Computed values

AlGa2BN4 in Amm2 | PBE | enthalpy of formation: -0.57 eV per atom
barium indium oxide Ba3In2O6 in I4/mmm, (101) face, 12.4-Å-thick slab | rev-vdW-DF2 (remark: doubtful: it includes the strain energy of another functional's geometry) | surface formation energy: 0.79 J/m2
ZrWO4 in Pc | r2SCAN | density of states within about 0.4 eV of the Fermi energy: 0.341 states/eV per atom
ordered Sc0.5In0.125Al0.375N in P2/m | r2SCAN0 | theoretical E_g: 2.96 eV
Nb2CSn MAX phase, In_Sn, site fraction 1/8 | PBEsol | substitution energy: 0.09 eV
ordered Ta0.6Nb0.4C in C2/m | LDA (remark: doubtful: it includes the strain energy of another functional's geometry) | enthalpy of formation: -0.70 eV per atom
ordered HgS0.2Se0.4Te0.4 in R3m | PET-MAD-S 1.6 (machine-learned potential) | B_0: 43 GPa
Sn3GeSe8 in P-3m1, sheet, 1 layer | optB86b-vdW | valence band maximum below the vacuum level: 6.00 eV
Hf2NbMo3N6 in P-62m | PBEsol | density of states within about 0.4 eV of the Fermi energy: 0.291 states/eV per atom | isotropic shear modulus μ (Hill approximation): 204.2 GPa | VRH-averaged elastic modulus E: 507.5 GPa | ω_max(Γ) of the simulation cell: 602.0 cm-1 | mixing energy relative to NbMoN2 and HfMoN2 in the P-6m2 structure: -14.06 meV/atom | ν (Hill average): 0.243
InGaSe2 in Cm, sheet, 3 layers | rVV10 | cleaving energy: 0.46 J/m2
ordered Sc0.5In0.5N, (110) film, t_film ≈ 9 Å, surface ∥ parent {100}_cubic, outermost Sc → Al | PBE | electron affinity χ: 4.10 eV
ordered In0.25Ga0.5Al0.25P in Cm | PBE+D3(BJ) (remark: doubtful: it includes the strain energy of another functional's geometry) | enthalpy of formation: -0.40 eV per atom
ordered SnS1.25Se0.75 in Cm, Vac_Se⁰ (site 2 of 3), 24-atom cell, chemical potentials of the pure elements | SCAN (remark: doubtful: it includes the strain energy of another functional's geometry) | formation energy E_f: 1.38 eV
platinum palladium silicide PtPdSi2 in Pmc2_1 | SCAN | density of states within about 0.4 eV of the Fermi energy: 0.243 states/eV per atom
zinc-blende ZnS in F-43m | r2SCAN | cell parameter a: 5.389 Å | mass density: 4.135 g/cm3 | mean nearest-neighbor separation: 2.334 Å | shortest nearest-neighbor distance: 2.334 Å [measured: a = 5.406 Å (zincblende), density 4080 kg/m³ (polycrystal, standard CVD)]
(100)-oriented ordered SnS0.5Se0.5 surface in Pmn2_1, 6.2-Å-thick slab | vdW-DF | electron affinity χ: 4.28 eV
(10-10)-oriented ordered Zr0.5Ti0.5N surface in R-3m, 5.4-Å-thick slab | PET-OMat-S (machine-learned potential) | surface formation energy: 2.43 J/m2
Li2PtSb in F-43m, neutral Pt vacancy, 32-atom cell | PBE | mean radial displacement of the defect's first coordination shell (positive outward): -0.028 Å | maximum atomic displacement in the host lattice: 0.069 Å
ordered Sb2Te2.5Se0.5 in Cm | HSE06 (remark: doubtful: the gap is so narrow that the bands may be crossed or inverted) | theoretical E_g: 0.06 eV
2H epsilon-GaSe, sheet, 4 monolayers | PBE+D3(BJ) | mean nearest-neighbor separation: 2.467 Å | thickness d from the bottommost to the topmost atom: 28.62 Å | average interlayer spacing: 7.932 Å
ordered Zn0.5Cd0.5Rh2O4 in F-43m | PBEsol | cell volume per atom: 11.5 Å³ per atom
platinum nickel silicide PtNiSi2 in Pmn2_1, (100) face, 7.0-Å-thick slab | PBEsol | mean nearest-neighbor separation: 2.303 Å | separation of the film's two opposite outermost atomic planes: 5.261 Å | shortest nearest-neighbor distance: 2.229 Å
ordered Bi2Se0.5S2.5 in Pm | HSE06@PBE | theoretical lowest direct bandgap: 0.929 eV
Ti7CN6 in R-3m, O_N (site 2 of 3), 5.56% O doping | PBEsol | cell parameter a: 2.985 Å | length of lattice vector c: 51.18 Å | mean dopant-site bond length (CN = 6): 2.206 Å | ΔV_atom/V_atom: 0.267 %